First-principles data

At the PBE level, Zn_Ga in GaN (1 out of 18) (remark: doubtful: it includes the strain energy of another functional's geometry) shows a substitution energy of 2.15 eV.
According to PBE, P_S (site 3 of 3) in WMo₃S₃Te₅ [No. 1] (1 out of 6) (remark: doubtful: it includes the strain energy of another functional's geometry) has a substitution energy of 1.35 eV.
At the AM05 level, Sn_Sb in Ga₃SbS₄ [No. 139] (1 out of 4) (remark: doubtful: it includes the strain energy of another functional's geometry) shows a substitution energy of -0.55 eV.
According to r2SCAN, Co substituting for Si (site 2 of 5) in CSi5 [P3m1] (1 in 20) (remark: doubtful: it includes the strain energy of another functional's geometry) has a substitution energy of 1.04 eV.
At the PBEsol level, Ge substituting for In in Al2ScInN4 [R3m] (1 in 4) shows a substitution energy of 0.66 eV.
At the AM05 level, Sb_Si (site 5 of 5) in Mo₂Pt₄NiSi₅ [No. 6] (1 out of 10) (remark: doubtful: it includes the strain energy of another functional's geometry) shows a substitution energy of 1.06 eV.
At the PBEsol+D3(BJ) level, Rb substituting for K in KBiF6 [Ia-3] (1 in 4) (remark: doubtful: it includes the strain energy of another functional's geometry) shows a substitution energy of -0.03 eV.
At the r²SCAN+D4 level, Mg_Zn in ZnCd₃O₄ [No. 215] (1 out of 4) (remark: doubtful: it includes the strain energy of another functional's geometry) shows a substitution energy of -2.60 eV.
According to WC, Mg_Sn (site 2 of 4) in Sn₅GeSi₁₀ [No. 3] (1 out of 10) (remark: doubtful: it includes the strain energy of another functional's geometry) has a substitution energy of 1.08 eV.
At the LDA level, B_Ge (site 2 of 2) in ScGe₂SbTe₅ [No. 156] (1 out of 8) (remark: doubtful: it includes the strain energy of another functional's geometry) shows a substitution energy of 2.81 eV.
At the PBEsol level, In substituting for Si in MnSiN2 [Pna21] (1 in 8) shows a substitution energy of 4.12 eV.
At the r2SCAN level, Nb_Ti in Ba₂TiRuO₆ [No. 123] (1 out of 4) (remark: doubtful: it includes the strain energy of another functional's geometry) shows a substitution energy of 0.27 eV.
At the PET-OMat-S+D3(BJ) (machine-learned potential) level, C_N in w-BN (1 out of 18) shows a substitution energy of 4.36 eV.
At the LAK level, N substituting for C (site 4 of 4) in GeSi3C4 [P3m1] (1 in 16) (remark: doubtful: it includes the strain energy of another functional's geometry) shows a substitution energy of 0.67 eV.
According to PBE, Fe substituting for Mo in MoNbSe4 [P-6m2] (1 in 4) (remark: doubtful: it includes the strain energy of another functional's geometry) has a substitution energy of 2.37 eV.
At the LDA level, Si_As (site 3 of 8) in As₄P [No. 8] (1 out of 24) shows a substitution energy of 0.16 eV.
At the r2SCAN level, Al_Ge in Ge₃Si₃N₈ [No. 159] (1 out of 6) shows a substitution energy of -0.95 eV.
According to PBE, Tl_K in elpasolite Rb₂KGaF₆ [No. 225] (1 out of 4) has a substitution energy of 2.39 eV.
According to rVV10, P_Te (site 4 of 5) in W₂Mo₂Te₅SSe₂ [No. 8] (1 out of 10) has a substitution energy of 0.13 eV.
At the LDA level, B_Si (next to 1 Ge and 3 Sn) in Si₂GeSn [No. 160] (1 out of 14) shows a substitution energy of 0.67 eV.
At the PET-MAD-S 1.6 (machine-learned potential) level, Si_Al (next to 1 Cu and 6 Pt) in Pt₃CuAl₄ [No. 146] (1 out of 16) shows a substitution energy of 1.20 eV.
According to MACE-MPA-0+D3(BJ) (machine-learned potential), Ga_Si (site 1 of 2) in alpha-Si₃N₄ (1 out of 12) has a substitution energy of 3.04 eV.
At the PBEsol level, Al_Mg (10-fold site) in Mg₄GaBi [No. 166] (1 out of 16) shows a substitution energy of 0.56 eV.
At the r2SCAN level, Zn substituting for Ge (site 3 of 3) in Pd4GeSi [P-6] (1 in 6) (remark: doubtful: it includes the strain energy of another functional's geometry) shows a substitution energy of 0.29 eV.
According to PBE+D3(BJ), As_S (6-fold site) in Sb₂S₃ [No. 166] (doped at 1 in 21, biaxially strained by -0.5% in the (0001) plane) has a substitution energy of 1.33 eV.
According to r2SCAN, W_Ta in TaVC₂ [No. 166] (1 out of 7) has a substitution energy of 1.68 eV.
At the PBE level, O_N (next to 4 Hf and 2 Ti) in HfTi₂N₃ [No. 139] (1 out of 15) (remark: doubtful: it includes the strain energy of another functional's geometry) shows a substitution energy of -1.26 eV.
At the r2SCAN level, Ir_Ru in LaRu₄P₁₂ [No. 204] (1 out of 8) shows a substitution energy of -1.04 eV.
According to PBEsol, Mo_Fe in FeNi₃B₄ [No. 6] (1 out of 4) has a substitution energy of 0.46 eV.
At the AM05 level, In_Al in L21 VMn₂Al (1 out of 8) (remark: doubtful: it includes the strain energy of another functional's geometry) shows a substitution energy of 1.82 eV.
According to PBEsol, Pt_Ag in Ti₂Ag [No. 139] (1 out of 9) has a substitution energy of -1.61 eV.
At the PBE+D3(BJ) level, Ag_Mg in Mg₂Si [No. 225] (1 out of 32) (remark: doubtful: it includes the strain energy of another functional's geometry) shows a substitution energy of 0.68 eV.